Relaxed structures from a DFT study of interstitial O in amorphous In-Zn oxide (In:Zn = 2:1)

They can include metastable forms and reference structures, such as a clean host or a free molecule. Learned potentials proposed many of the starting structures, and made any amorphous part.

A periodic cell (In48O97Zn24, charge -2), relaxed in r2SCAN:
169
Lattice="13.0111 0 0 0 13.0111 0 0 0 13.0111" pbc="T T T"
O 4.891 6.212 0.146
In 1.759 9.579 0.123
In 12.033 7.918 0.237
O 8.023 2.654 0.331
Zn 1.666 6.347 0.317
O 8.229 6.5 0.252
O 5.642 8.913 0.426
O 4.186 3.534 0.501
In 11.973 3.966 0.632
In 1.994 12.736 0.742
O 11.102 1.942 0.936
In 2.122 3.014 0.906
Zn 6.043 2.923 1.043
O 12.751 5.942 0.963
O 6.671 11.356 1.012
O 2.678 7.957 1.094
Zn 6.754 0.204 1.312
O 3.079 11.036 1.303
O 9.969 4.457 1.444
In 6.434 7.09 1.354
Zn 4.98 10.456 1.412
O 0.071 12.624 1.367
O 10.56 10.921 1.481
O 0.258 9.338 1.555
O 6.452 4.803 1.81
O 2.235 5.035 1.789
O 10.718 7.881 1.826
In 9.214 9.344 1.846
In 9.303 2.45 2.039
O 2.482 1.308 2.064
In 4.27 5.217 2.092
In 9.437 6.297 2.098
O 0.308 3.184 2.246
O 8.345 0.581 2.471
In 12.398 1.251 2.557
O 5.903 1.543 2.622
In 12.388 10.958 2.612
Zn 0.494 5.314 2.739
O 7.986 7.785 2.686
Zn 1.579 8.283 2.706
Zn 9.58 12.181 2.658
O 4.987 7.025 2.919
O 5.06 10.288 3.331
Zn 2.964 11.146 3.317
In 3.992 1.748 3.384
O 11.267 12.577 3.525
O 8.906 10.52 3.57
O 10.714 2.271 3.673
O 8.233 3.396 3.719
Zn 6.61 4.558 3.707
O 4.639 3.86 3.818
O 0.845 6.943 3.865
O 1.011 11.638 3.9
O 2.554 9.331 3.996
In 6.96 10.495 4.034
O 9.871 6.155 4.168
O 12.058 9.286 4.237
O 3.676 12.799 4.225
In 7.319 1.461 4.287
O 12.22 4.857 4.265
In 4.552 8.484 4.357
In 10.216 4.064 4.622
In 11.778 7.131 4.578
O 12.959 1.376 4.683
Zn 8.213 7.363 4.755
O 2.576 2.254 4.866
In 0.716 3.4 4.884
O 6.654 12.266 5.13
In 10.885 0.709 5.238
O 6.971 5.802 5.171
O 6.816 8.706 5.173
In 1.69 0.333 5.256
In 0.967 10.117 5.348
Zn 10.644 9.877 5.496
O 8.867 0.978 5.552
O 2.156 4.724 5.747
In 1.857 6.718 5.792
O 6.323 2.534 5.863
In 4.001 3.673 5.89
O 3.938 7.209 5.877
In 4.569 11.91 5.882
O 9.732 8.171 5.978
O 4.672 9.895 6.153
O 10.116 11.595 6.197
O 2.378 11.589 6.29
O 12.704 6.807 6.508
O 9.487 3.791 6.551
In 7.438 4.293 6.554
O 1.643 8.639 6.643
O 12.739 3.484 6.707
Zn 5.699 6.624 6.686
In 8.203 12.324 6.653
O 12.322 10.142 6.773
Zn 6.412 9.377 6.974
O 1.243 0.813 7.301
O 5.127 4.854 7.269
O 11.094 0.862 7.429
O 4.066 2.271 7.439
Zn 12.931 8.479 7.626
In 3.504 8.738 7.604
O 5.234 12.719 7.646
In 12.269 5.134 7.747
O 7.603 6.157 7.835
In 9.287 7.346 7.817
In 11.496 11.75 7.845
In 6.027 1.71 7.892
O 7.44 10.706 7.888
In 12.715 1.986 8.126
O 5.475 8.111 8.119
In 9.44 2.328 8.247
O 8.029 0.615 8.262
In 2.116 12.144 8.306
O 7.438 3.306 8.483
O 2.69 6.846 8.534
O 10.76 6.206 8.581
Zn 3.921 5.341 8.746
O 3.276 10.463 8.816
Zn 2.914 2.147 8.873
O 11.168 3.364 8.998
O 0.202 11.788 9.04
Zn 8.715 10.238 9.35
In 6.054 11.882 9.315
O 9.545 8.539 9.549
O 0.09 8.567 9.477
O 10.304 11.445 9.484
O 1.082 2.478 9.581
In 7.069 5.059 9.598
O 0.082 5.485 9.77
O 2.872 0.378 9.853
O 5.86 1.026 10.004
O 3.455 3.802 10.03
O 5.272 5.965 10.111
Zn 5.34 7.917 10.069
Zn 9.096 12.783 10.245
In 1.619 7.336 10.277
Zn 11.418 8.519 10.322
In 10.939 5.178 10.395
O 9.147 1.776 10.457
O 7.652 11.421 10.56
In 1.42 4.191 10.704
O 8.772 5.599 10.699
Zn 3.299 10.45 10.716
O 6.941 8.593 10.863
Zn 1.243 1.084 10.967
O 3.528 8.51 10.986
In 12.675 11.421 10.963
O 4.952 11.427 11.165
O 12.468 0.477 11.252
In 4.349 0.485 11.427
In 7.246 1.892 11.372
O 6.626 3.921 11.415
In 8.744 7.681 11.489
O 2.463 5.767 11.637
O 10.864 7.096 11.635
In 4.528 4.727 11.716
O 11.62 9.894 11.839
O 1.683 11.191 11.826
In 10.768 1.504 11.92
O 10.663 3.792 11.932
O 0.805 7.947 12.145
In 6.818 10.281 12.18
O 9.646 12.767 12.165
O 2.596 1.167 12.386
O 0.663 3.34 12.448
In 8.571 4.522 12.574
Zn 10.155 11.009 12.567
Zn 4.114 7.889 12.719
O 5.868 1.113 12.788
O 8.786 9.484 12.775

A periodic cell (In48O97Zn24, charge -2), relaxed in HSE06:
169
Lattice="13.0111 0 0 0 13.0111 0 0 0 13.0111" pbc="T T T"
O 4.901 6.225 0.147
In 1.724 9.613 0.139
O 8.004 2.689 0.337
Zn 1.685 6.357 0.32
O 8.235 6.488 0.261
In 12.047 7.861 0.251
O 5.687 8.913 0.446
O 4.191 3.567 0.469
In 11.99 3.955 0.577
In 2.025 12.775 0.777
O 11.093 1.954 0.918
In 2.147 3.032 0.878
O 12.773 5.916 0.95
O 6.604 11.41 0.921
Zn 6.03 2.943 1.045
O 2.669 7.995 1.076
Zn 6.75 0.241 1.283
O 3.064 11.06 1.315
O 9.988 4.463 1.41
In 6.45 7.08 1.363
Zn 4.974 10.473 1.391
O 0.109 12.661 1.399
O 10.59 10.878 1.543
O 0.243 9.352 1.568
O 6.425 4.82 1.841
O 2.263 5.033 1.777
O 10.738 7.841 1.84
In 9.243 9.305 1.877
In 9.312 2.468 2.021
O 2.535 1.361 2.055
O 0.301 3.183 2.148
In 4.28 5.235 2.086
In 9.452 6.267 2.115
O 8.343 0.608 2.426
In 12.389 1.292 2.544
O 5.888 1.564 2.643
In 12.409 10.994 2.62
Zn 0.505 5.227 2.72
O 8.02 7.733 2.704
Zn 1.575 8.302 2.694
Zn 9.57 12.19 2.661
O 4.982 7.046 2.905
O 5.031 10.302 3.312
Zn 2.978 11.162 3.333
In 3.987 1.775 3.425
O 8.801 10.545 3.485
O 11.271 12.605 3.511
O 10.717 2.297 3.665
O 8.248 3.415 3.694
Zn 6.602 4.558 3.733
O 4.607 3.886 3.845
O 0.872 6.901 3.81
O 1.009 11.649 3.915
O 2.547 9.334 3.994
In 6.906 10.513 4.05
O 9.944 6.132 4.173
In 7.334 1.504 4.258
O 12.269 4.807 4.295
In 4.548 8.5 4.343
O 12.075 9.246 4.268
O 3.655 12.835 4.269
In 11.831 7.106 4.512
O 12.963 1.409 4.674
In 10.225 4.056 4.657
Zn 8.203 7.378 4.773
O 2.552 2.295 4.891
In 0.701 3.4 5.027
In 10.895 0.729 5.21
O 7.001 5.798 5.192
O 6.767 8.72 5.157
O 6.598 12.23 5.178
In 1.674 0.361 5.279
In 0.985 10.139 5.347
O 8.868 0.84 5.409
Zn 10.686 9.796 5.573
In 1.891 6.754 5.699
O 6.341 2.542 5.844
O 3.947 7.207 5.841
In 3.97 3.721 5.901
O 2.107 4.754 5.892
In 4.535 11.928 5.926
O 9.654 8.159 6.022
O 4.629 9.912 6.156
O 10.087 11.502 6.222
O 2.348 11.63 6.306
O 12.736 6.881 6.45
O 9.422 3.651 6.52
In 7.43 4.287 6.58
O 1.677 8.639 6.592
In 8.206 12.283 6.609
Zn 5.709 6.634 6.678
O 12.662 3.521 6.801
O 12.369 10.18 6.779
Zn 6.38 9.409 6.963
O 1.191 0.843 7.313
O 5.12 4.872 7.251
O 11.085 0.824 7.357
O 4.055 2.308 7.423
Zn 0.002 8.546 7.623
In 3.496 8.737 7.605
In 12.482 5.286 7.724
O 5.148 12.721 7.699
In 9.322 7.275 7.837
In 11.463 11.752 7.839
In 5.99 1.714 7.852
O 7.609 6.14 7.855
O 7.417 10.717 7.896
O 7.924 0.632 8.139
O 5.463 8.127 8.107
In 12.644 1.984 8.176
In 9.365 2.251 8.26
In 2.05 12.157 8.319
O 10.703 5.951 8.444
O 7.406 3.302 8.502
O 2.703 6.873 8.566
Zn 3.936 5.362 8.748
Zn 2.884 2.147 8.842
O 3.034 10.382 8.822
O 11.06 3.094 9.143
O 0.142 11.808 9.055
Zn 8.711 10.182 9.32
In 6.157 11.975 9.306
O 10.255 11.422 9.439
O 0.092 8.429 9.46
O 9.587 8.488 9.529
O 1.076 2.519 9.56
In 7.084 5.059 9.609
O 2.836 0.394 9.84
O 0.016 5.403 9.758
O 5.846 1.062 9.99
O 3.46 3.832 10.03
O 5.298 5.974 10.107
Zn 5.391 7.923 10.061
In 10.907 5.019 10.284
In 1.723 7.43 10.322
Zn 11.459 8.519 10.369
Zn 9.156 12.679 10.405
O 9.058 1.649 10.5
O 7.675 11.384 10.579
In 1.446 4.228 10.677
O 8.802 5.575 10.696
Zn 3.321 10.475 10.688
O 7 8.575 10.876
Zn 1.246 1.171 10.988
O 3.583 8.539 11.009
In 12.715 11.49 11.002
O 4.963 11.459 11.077
O 12.482 0.524 11.265
In 4.34 0.477 11.387
In 7.194 1.933 11.371
O 6.63 3.956 11.422
In 8.79 7.66 11.507
O 2.46 5.807 11.618
In 4.537 4.759 11.708
O 10.87 7.101 11.654
O 11.68 9.933 11.811
O 1.696 11.199 11.838
In 10.761 1.515 11.9
O 10.655 3.767 11.918
O 0.804 7.979 12.154
In 6.857 10.255 12.187
O 9.774 12.727 12.249
O 2.618 1.151 12.388
O 0.71 3.354 12.406
In 8.591 4.529 12.575
Zn 10.222 10.952 12.636
O 5.838 1.143 12.765
Zn 4.138 7.919 12.756
O 8.812 9.462 12.816

A periodic cell (In48O96Zn24), relaxed in r2SCAN:
168
Lattice="13.0111 0 0 0 13.0111 0 0 0 13.0111" pbc="T T T"
O 4.947 6.264 0.13
In 1.795 9.662 0.149
O 8.227 6.549 0.204
In 12.136 7.969 0.232
Zn 1.723 6.392 0.343
O 7.922 2.788 0.399
O 5.685 8.967 0.365
O 4.225 3.603 0.507
In 11.986 4.023 0.561
O 11.095 1.983 0.727
In 2.069 12.841 0.824
In 2.148 3.101 0.897
O 12.774 5.993 0.973
Zn 6.039 2.986 1.13
O 2.737 8.039 1.105
O 6.764 11.353 1.129
O 9.986 4.513 1.346
O 3.118 11.109 1.316
O 10.522 11.108 1.254
Zn 6.674 0.221 1.432
In 6.465 7.139 1.361
Zn 4.999 10.464 1.412
O 0.134 12.665 1.387
O 0.298 9.395 1.577
O 10.726 8.012 1.715
O 2.263 5.098 1.824
In 9.236 9.457 1.768
In 9.334 2.476 1.924
O 6.445 4.892 1.867
In 9.509 6.383 1.993
O 2.499 1.435 2.118
O 0.274 3.267 2.13
In 4.298 5.298 2.115
In 12.419 1.342 2.434
O 8.358 0.641 2.476
O 8.048 7.865 2.623
In 12.409 11.012 2.587
Zn 9.595 12.249 2.578
O 5.923 1.615 2.699
Zn 1.603 8.301 2.713
Zn 0.486 5.279 2.773
O 5.002 7.128 2.894
O 5.073 10.369 3.332
Zn 2.994 11.199 3.336
In 4.012 1.87 3.446
O 9.011 10.575 3.523
O 11.276 12.571 3.485
O 10.745 2.277 3.557
O 8.291 3.404 3.694
Zn 6.656 4.562 3.735
O 4.643 3.967 3.907
O 0.844 6.958 3.875
In 7.033 10.541 3.906
O 1.052 11.704 3.911
O 9.957 6.155 4.03
O 2.565 9.369 4
O 12.07 9.364 4.23
O 3.695 12.898 4.249
In 7.431 1.475 4.331
In 4.576 8.555 4.339
O 12.299 4.828 4.391
In 10.263 4.092 4.517
O 0.004 1.436 4.621
In 11.774 7.198 4.631
Zn 8.283 7.377 4.685
O 2.575 2.393 4.922
O 6.741 12.289 5.039
In 10.986 0.773 5.124
O 6.922 8.766 5.087
In 0.69 3.406 5.152
O 7.052 5.836 5.169
In 1.742 0.396 5.255
In 1.006 10.191 5.351
Zn 10.658 9.884 5.509
O 8.973 0.931 5.691
In 1.92 6.812 5.757
O 3.987 7.213 5.826
In 4.658 11.973 5.849
O 6.456 2.534 5.904
O 9.924 8.018 5.899
In 3.958 3.775 5.965
O 4.722 9.94 6.111
O 2.026 4.793 6.156
O 2.453 11.649 6.308
O 9.571 3.73 6.445
In 7.535 4.296 6.536
O 12.798 6.932 6.529
Zn 5.757 6.612 6.628
O 9.82 11.158 6.64
O 1.747 8.744 6.669
In 8.072 12.259 6.737
O 12.37 10.208 6.772
O 12.586 3.394 6.94
Zn 6.47 9.34 6.866
O 11.285 0.608 7.193
O 1.454 0.963 7.323
O 5.201 4.87 7.297
O 4.112 2.297 7.434
O 5.614 12.799 7.5
Zn 0.029 8.596 7.639
In 3.61 8.812 7.604
In 12.666 5.249 7.724
In 9.552 2.117 7.828
O 7.729 6.121 7.807
In 9.482 7.216 7.758
In 6.043 1.814 7.96
O 5.548 8.076 8.049
O 7.239 10.652 7.997
In 11.39 11.617 7.981
In 12.739 1.745 8.233
In 2.194 12.195 8.305
O 8.348 0.49 8.409
O 10.792 5.801 8.425
O 7.599 3.227 8.457
O 2.774 6.935 8.556
Zn 2.857 2.167 8.782
Zn 3.989 5.409 8.763
O 3.659 10.662 8.813
O 0.247 11.942 8.984
In 5.878 11.81 9.312
O 11.003 2.321 9.367
O 9.643 8.529 9.434
Zn 8.244 9.857 9.449
In 7.158 5.016 9.537
O 0.15 8.599 9.488
O 1.093 2.525 9.606
O 0.148 5.529 9.783
O 2.934 0.425 9.86
O 5.915 1 10.014
O 3.524 3.85 10.006
Zn 5.402 7.919 10.011
O 10.64 11.468 9.996
Zn 9.084 12.653 10.016
O 5.394 5.981 10.111
In 1.725 7.408 10.305
Zn 11.46 8.715 10.305
In 11.026 5.471 10.431
O 7.645 11.416 10.553
In 1.528 4.238 10.7
O 8.812 5.686 10.667
O 7.036 8.707 10.709
Zn 3.345 10.486 10.728
O 3.63 8.55 10.927
In 12.773 11.51 10.934
Zn 1.324 1.172 11.017
O 6.716 3.882 11.329
O 4.98 11.459 11.272
In 4.374 0.53 11.449
O 12.601 0.502 11.43
O 9.11 0.978 11.392
In 7.248 1.821 11.499
In 11 1.821 11.497
In 8.757 7.696 11.468
O 10.904 7.247 11.607
In 4.609 4.761 11.709
O 2.542 5.816 11.652
O 10.706 3.96 11.796
O 1.768 11.195 11.767
O 11.882 9.878 11.896
O 0.913 7.97 12.166
In 6.804 10.375 12.198
O 2.652 1.23 12.432
O 0.7 3.396 12.4
Zn 10.276 10.786 12.358
In 8.561 4.567 12.526
Zn 4.136 7.92 12.694
O 8.797 9.534 12.67
O 5.831 1.09 12.874
